TiO2 (P42/mnm), mode I cleavage on (001), rutile-type structure, cut between atomic planes 1.48 Å apart, with Ti and O outermost on both sides by r2SCAN+rVV10 on r2SCAN geometries (remark: not checked against measurements; may depend on the slab's thickness) → relaxed cleavage energy (sum over both faces, 1×1 cell) 3.68 J/m²
MoP (P-6m2), mode I cleavage on (10-11), WC-type structure, cut between atomic planes 1.75 Å apart, with Mo outermost on one side and P on the other by RPBE on rescaled r2SCAN geometries (remark: not checked against measurements) → relaxed cleavage energy (sum over both faces, 1×1 cell) 3.53 J/m², unrelaxed work of separation (both surfaces combined) 3.99 J/m², maximum traction under rigid separation (estimated at the r2SCAN peak-traction opening) 33.5 GPa
Ir (Fm-3m), cleavage through a sheet of Pb on Ir sites in the (111) plane, 3.91 Pb per nm² or 1 per 4 primitive cells of the plane, neutral cell, cut between atomic planes 2.22 Å apart by PBEsol on rescaled r2SCAN geometries (remark: not checked against measurements) → energy per unit cross-sectional area to cleave into two relaxed surfaces 3.28 J/m²
Mo (Im-3m), (100) cleavage with Cr replacing Mo atoms at the fracture plane, 2.52 Cr per nm² or 1 per 4 primitive cells of the plane, neutral cell, cut between atomic planes 1.58 Å apart by RPBE on rescaled r2SCAN geometries (remark: not checked against measurements; may be of another magnetic state) → energy per unit cross-sectional area to cleave into two relaxed surfaces 5.76 J/m²
TaN (P-62m), mode I cleavage on (10-11), ε-phase structure, cut between atomic planes 0.53 Å apart, with N outermost on both sides by r²SCAN (remark: not checked against measurements; r2SCAN probably overstates the clean faces' magnetism) → relaxed cleavage energy (sum over both faces, 1×1 cell) 5.15 J/m², unrelaxed work of separation (both surfaces combined) 5.86 J/m², σ_max of the rigid traction–separation curve 49.3 GPa, separation δ at maximum traction 0.45 Å, rigid separation energy per cut bond 1.70 eV
Y (P63/mmc), mode I cleavage on (0001), cut between atomic planes 2.85 Å apart by RPBE on rescaled r2SCAN geometries (remark: not checked against measurements) → relaxed cleavage energy (sum over both faces, 1×1 cell) 1.866 J/m², unrelaxed work of separation (both surfaces combined) 1.879 J/m², maximum traction under rigid separation (estimated at the r2SCAN peak-traction opening) 7.12 GPa
CdSe (F-43m), mode I cleavage on (100), cut between atomic planes 1.53 Å apart, with Se outermost on one side and Cd on the other by r2SCAN+rVV10 on r2SCAN geometries (remark: not checked against measurements; may depend on the slab's thickness) → relaxed cleavage energy (sum over both faces, 1×1 cell) 3.00 J/m²
Pt (Fm-3m), mode I cleavage on (311), with a stepped cut in a cell of 2.79 × 9.24 Å by RPBE on rescaled r2SCAN geometries (remark: not checked against measurements) → relaxed W_sep (two-surface total, lowest-energy r2SCAN geometry found) 3.02 J/m²
WC (P-6m2), mode I cleavage on (01-12), WC-type structure, cut between atomic planes 0.41 Å apart, with C outermost on one side and W on the other by r2SCAN+rVV10 on r2SCAN geometries (remark: not checked against measurements; r2SCAN probably overstates the clean faces' magnetism) → relaxed cleavage energy (sum over both faces, 1×1 cell) 9.29 J/m², unrelaxed work of separation (both surfaces combined) 11.53 J/m², maximum traction under rigid separation (estimated at the r2SCAN peak-traction opening) 85.3 GPa
V (Im-3m), mode I cleavage on (100), cut between atomic planes 1.49 Å apart by RPBE on rescaled r2SCAN geometries (remark: not checked against measurements; may be of another magnetic state) → relaxed cleavage energy (sum over both faces, 1×1 cell) 4.45 J/m², unrelaxed work of separation (both surfaces combined) 4.82 J/m², maximum traction under rigid separation (estimated at the r2SCAN peak-traction opening) 24.8 GPa
Zr (P63/mmc), mode I cleavage on (10-11), cut between atomic planes 2.06 Å apart by r2SCAN+rVV10 on r2SCAN geometries (remark: not checked against measurements; r2SCAN probably overstates the clean faces' magnetism) → relaxed cleavage energy (sum over both faces, 1×1 cell) 3.78 J/m², unrelaxed work of separation (both surfaces combined) 3.89 J/m², maximum traction under rigid separation (estimated at the r2SCAN peak-traction opening) 15.9 GPa
Cu (Fm-3m), (100) cleavage with As replacing Cu atoms at the fracture plane, 3.92 As per nm² or 1 per 4 primitive cells of the plane, neutral cell, cut between atomic planes 1.79 Å apart by r2SCAN+rVV10 on r2SCAN geometries (remark: not checked against measurements) → energy per unit cross-sectional area to cleave into two relaxed surfaces 3.29 J/m²